First-principles data

When tetragonal Bi2NiFeO6 in P4mm, No. 99 is calculated with r2SCAN+U, the atomic volume is 12.2 A^3/atom.

We ran r2SCAN+rVV10 on monoclinic RbAuCl2 in C2/m, No. 12 and found that its ΔE_f is -1.28 eV/atom.

We ran r²SCAN on tetragonal Li2FeAlO4 in I-42m, No. 121 and found that its ΔE_f is -2.38 eV/atom.

We ran DD-r2SCANH with spin-orbit coupling on RhOF in Pmn21 and found that its bandgap difference (lowest direct − fundamental, DD-r2SCANH) is 0.09 eV.

We ran r²SCAN on CuAl2-type Ta2Ni in I4/mcm, No. 140 and found that its elastic shear modulus is 98.2 GPa and its Young modulus is 258 GPa.

When trigonal Cr3Zn2C in P-3m1, No. 164 is calculated with r²SCAN, the magnetic moment is 0.00 μB/atom.

We ran r²SCAN on Sr2TiVO6 in P4/mmm and found that its magnetic moment is 0.10 μB/atom.

We ran r2SCAN+U+rVV10 on MgCoWCl7 in P2/c (remark: the magnetic order is undecided) and found that its magnetic moment is 0.00 μB/atom.

We ran r2SCAN+rVV10 with independent particles and HSE06's gap, at 589 nm on rhombohedral barium nitride hydride (Ba2NH) in R-3m, No. 166 (gap: HSE06, wavelength: 589, thickness: 500) and found that its sub-direct-gap refractive index n(589 nm) is 2.74 and its optical birefringence at λ = 589 nm (provided ħω is below the direct bandgap) is 0.009.

We ran r2SCAN+rVV10 on tetragonal KBrF in I4/mmm, No. 139 and found that its atomic volume is 23.1 A^3/atom.

When double perovskite Sr2LuBiO6 is calculated with r²SCAN, the decomposition energy per O2 released is 2.94 eV per molecule and the mass loss as O2 in the first decomposition step is 2.4 %.

When VS2I2 in P-1 is calculated with r2SCAN+rVV10, the ΔE_f is -0.60 eV/atom.

We ran PBE on triclinic CoTeS8 in P1, No. 1 and found that its computed direct band gap is 1.15 eV.

We ran r²SCAN on La2AgO4 in Cmce and found that its magnetic moment is 0.00 μB/atom.

We ran r²SCAN on orthorhombic Ca2BeSi2 in Cmcm, No. 63 and found that its atomic volume is 21.0 A^3/atom.

We ran PBE on orthorhombic ScPtZn in Cmcm, No. 63 and found that its bulk modulus B is 121 GPa.

We ran LDA on LaPt4Cd in F-43m (compare: mixture) and found that its DFT-LDA bandgap E_g is 0.00 eV.

When triclinic K4PdP2S8 in P-1, No. 2 is calculated with r2SCAN+rVV10, the ΔE_f is -0.99 eV/atom.

We ran r2SCAN+rVV10 on Cs2ScInI6 in Fm-3m and found that its ΔE_f is -1.39 eV/atom.

When cubic IrTeI in F-43m, No. 216 is calculated with r2SCAN+D4, the ρ_calc is 8.36 g/cm3 and the energy relative to competing phases is 33 meV/atom.

When hexagonal BaPt in P63/mmc, No. 194 (without spin polarization) is calculated with r2SCAN+rVV10, the ρ_calc is 9.24 g/cm3, the energy of cohesion is 5.03 eV/atom and the total density of states (TDOS) at E_F is 0.244 per eV per atom.

When monoclinic Li5CoN3 in C2/m, No. 12 is calculated with r²SCAN, the atomic volume is 9.0 A^3/atom.

We ran PBE on cubic cesium hexafluorobismuthate (CsBiF6) in Fm-3m, No. 225 and found that its magnetic moment is 0.00 μB/atom.

We ran r²SCAN on tetragonal Sr2AlSbO6 in P4/mmm, No. 123 and found that its magnetic moment is 0.00 μB/atom.